Computed values

## Li$_{4}$MnV$_{3}$O$_{8}$ [C2/m, monoclinic]
HSE06 results
sizes of the largest moments within atomic spheres (Mn): 3.31 μB
sizes of the largest moments within atomic spheres (V): 1.52 μB

## Y$_{3}$Mg$_{3}$IrCu$_{2}$ [P-62m, hexagonal]
r2SCAN results
permittivity at 633 nm (ε1): -8.9
permittivity at 633 nm (ε2): 15

## V$_{12}$Sn$_{3}$As [Pmmm, orthorhombic]
r2SCAN results
electrons per atom (filled shells, V 3d): 4.0
band centre from the Fermi level (filled shells, V 3d): -1.45 eV
electrons per atom (filled shells, Sn 5s): 1.3
band centre from the Fermi level (filled shells, Sn 5s): -8.62 eV
electrons per atom (filled shells, Sn 5p): 3.3
band centre from the Fermi level (filled shells, Sn 5p): -3.41 eV

## SrIrSb [C2/m, monoclinic]
r2SCAN+rVV10 results
nearest neighbours (Ir–Sb): 2.57 Å
nearest neighbours (Sr–Ir): 3.07 Å

## Sr$_{2}$IrInC [P4/mmm, tetragonal]
r2SCAN results
permittivity at 633 nm (ε1): -9.1
permittivity at 633 nm (ε2): 13

## Zr4InC2P [P-6m2]
r2SCAN results
electrons per atom (filled shells, Zr 4d): 2.9
electrons per atom (filled shells, In 5s): 1.2
band centre from the Fermi level (filled shells, In 5s): -5.11 eV
electrons per atom (filled shells, In 5p): 2.2
band centre from the Fermi level (filled shells, In 5p): -2.02 eV
electrons per atom (filled shells, C 2p): 3.3

## HfCoPtZn [F-43m]
r2SCAN results
sizes of spin moments (with spin-orbit coupling, Co): 1.58 μB

## La6AgAl5 [Cmmm]
r2SCAN results
unscreened plasma energy of free electrons: 2.34 eV
least unscreened plasma energy over polarisations: 2.27 eV
lowest plasmon: 11.74 eV
plasmonic quality −ε1/ε2 at 633 nm: 0.08
sunlight absorbed by an opaque piece: 40 %
daylight through a 10 nm film: 19 %

## Rb$_{2}$TcH$_{9}$ [P-62m, hexagonal]
HSE06 results
theoretical band gap: 6.0 eV

## LaCeSe$_{2}$S [Cmcm, orthorhombic]
r2SCAN+rVV10 results
nearest neighbours (Ce–S): 2.78 Å
nearest neighbours (La–S): 2.85 Å
nearest neighbours (Ce–Se): 2.97 Å

## LaRhIn$_{2}$ [Cmcm, orthorhombic]
r2SCAN results
mean interband ε2 from 800 to 2500 nm: 24

## Ni$_{2}$RuPt [P4/mmm, tetragonal]
r2SCAN results
unscreened plasma energy of free electrons: 5.77 eV
least unscreened plasma energy over polarisations: 4.78 eV
lowest plasmon: 23.58 eV
plasmonic quality −ε1/ε2 at 633 nm: 0.96
sunlight absorbed by an opaque piece: 21 %
daylight through a 10 nm film: 14 %

## TaFeNi2 [P4/mmm]
r2SCAN results
mean Bader basin volume (Ta): 12.8 Å³
mean Bader basin volume (Fe): 11.6 Å³
mean Bader basin volume (Ni): 12.2 Å³

## Ba6AgN [R-3, no. 148]
r2SCAN results
volume: 47 Å³ per atom

## Tl2SrCrCl6 [P-1]
r2SCAN+U+rVV10 results
nearest neighbours (Cr–Cl): 2.40 Å
nearest neighbours (Sr–Cl): 2.83 Å
nearest neighbours (Tl–Cl): 3.19 Å

## Ag$_{6}$S$_{2}$F [C2/m, monoclinic]
r2SCAN results
states at the Fermi level: 0.12 per eV per atom